[SCAN] SnCdSe2, 2D sheet, lattice fixed to that of SnHgSe2 (remark: doubtful): ionization potential = 5.7 eV